compound & symmetry & system & method & remark & result \\
\hline
tetragonal TaZnGaMg & I$\bar{4}$m2 & on the lattice of TaZnGaAl & hybrid DFT (HSE06) & without LO-TO splitting & highest-frequency Γ mode without LO–TO splitting 401 cm^-1 \\
tetragonal MgZrZn$_2$ & P4/mmm & - & PET-MAD-S 1.6 (machine-learned potential) & - & lowest zone-centre optic mode frequency (negative when imaginary) 122.6 cm^-1 \\
cubic MgSc$_2$In & Fm$\bar{3}$m & - & DFT (r2SCAN) & - & formation enthalpy -0.4 eV per atom \\
monoclinic Cs$_4$Pt$_2$S$_2$TeSe & Cm & - & PET-OMat-S+D3(BJ) (machine-learned potential) & - & Voigt–Reuss–Hill shear modulus 11.75 GPa; Young's modulus (Voigt–Reuss–Hill average) 31.18 GPa; highest Gamma-point phonon wavenumber of the calculated cell 303.4 cm^-1; excess enthalpy over a mechanical mixture of Imm2 Cs$_2$PtSSe and Imm2 Cs$_2$PtSTe 4.324 meV/atom; isotropic Poisson ratio (VRH) 0.326; aggregate compressional wave velocity V$_P$ 2.697 km/s \\
NaTaN2 & R-3m & at 7.5 GPa & DFT-PBEsol & - & lowest zone-centre optic mode frequency (negative when imaginary) 111.1 cm^-1 \\
rhombohedral Cs$_2$PbGeBr$_6$ & R$\bar{3}$ & at 3 GPa & optB88-vdW & - & V/N 34 Å³/atom \\
rhombohedral Ga$_3$AlPAs$_3$ & R3m & at 4 GPa & DFT (r2SCAN) & - & lowest zone-centre optic mode frequency (negative when imaginary) 52.54 cm^-1 \\
C54-titanium disilicide & - & -1.2% uniaxial strain along [100] & HSEsol & - & density of states N(E) averaged over approximately E$_F$ ± 0.2 eV 0.284 states/eV per atom; total energy per atom referenced to zero strain 2.027 meV/atom; σ (uniaxial, tension positive) -4.045 GPa \\
tetragonal Cs$_2$MoOI$_5$ & I4mm & - & DFT-PBEsol & not the ground state & magnetic moment per atom 0.1 μB/atom \\
rhombohedral InAl$_2$B$_2$As$_5$ & R3m & - & PET-OMat-S (machine-learned potential) & - & lowest zone-centre optic mode frequency (negative when imaginary) 31.78 cm^-1 \\
tetragonal CsCaSb & P4/nmm & - & TASK & - & hole conductivity effective mass (directional harmonic mean) 3.015 m_0 \\
cubic La$_3$GaO & Pm$\bar{3}$m & - & r2SCAN+SOC & - & calculated E$_g$ 0.0 eV \\
C2ClNO & P-1 & at 1.5 GPa & HSE06+D3(BJ) & without LO-TO splitting & highest-frequency Γ mode without LO–TO splitting 2371 cm^-1 \\
orthorhombic Na$_2$InI$_3$ & Immm & - & DFT (LDA) & - & formation enthalpy -1.3 eV per atom \\
cubic AlPd$_3$ & Pm$\bar{3}$m & - & EAM (force field) & - & V/N 15 Å³/atom \\
Ta3Ti2CN4 & P-6m2 & on the lattice of Ta3V2CN4 & PBEsol+SOC & - & density of states N(E) averaged over approximately E$_F$ ± 0.2 eV 0.527 states/eV per atom; maximum atom-resolved spin moment 0.126 μ_B; highest atom-resolved orbital moment m$_L$ in absolute value 0.003 μ_B \\